the first transition state in the aqueous cleavage of the Zn-O bond of Zn(OH)(H2O)2-OSn(OH)3 (a cluster model of an oxide of In, Ga, Zn or Sn, such as IGZO or ITO) by H3PO4 (3 further explicit waters, etchant at 1 mol/L, a path on which the metal first binds the new group; at this point: Zn-O forms) was studied in B3LYP-D4/C-PCM, where its Zn–O distance to the leaving group equals 1.998 Å, its magnitude of the imaginary wavenumber equals 80 cm^-1, its bond-forming Zn–O distance equals 2.664 Å and its forming bond–leaving group bond angle equals 68 deg.
Within B3LYP-D4/C-PCM, the transition state in the aqueous cleavage of the Zn-O bond of Zn(OH)(H2O)2-OSn(OH)3 (a cluster model of an oxide of In, Ga, Zn or Sn, such as IGZO or ITO) by water (3 further explicit waters, in pure water, hydrolysis; at this point: Zn-O breaks) is found to have a Zn–O distance to the leaving group of 2.853 Å and a magnitude of the imaginary wavenumber of 71 cm^-1.
the intermediate in the aqueous cleavage of the Zn-O bond of Zn(OH)(H2O)2-OZn(OH)(H2O)2 (a cluster model of an oxide of In, Ga, Zn or Sn, such as IGZO or ITO) by H2SO4 (3 further explicit waters, etchant at 1 mol/L, its parts already together, a path on which the metal first binds the new group; at this point: with the bond whole and a new group other than water on the metal) was studied in B3LYP-D4/C-PCM, where its Zn–O distance to the leaving group equals 1.982 Å.
the intermediate in the aqueous cleavage of the Zn-O bond of Zn(OH)(H2O)2-OIn(OH)2(H2O) (a cluster model of an oxide of In, Ga, Zn or Sn, such as IGZO or ITO) by H2O2 (keeping its O-O bond) (3 further explicit waters, etchant at 1 mol/L, a path on which the metal first binds the new group; at this point: with the bond whole and a new group other than water on the metal) was studied in B3LYP-D4/C-PCM, where its Zn–O distance to the leaving group equals 2.023 Å.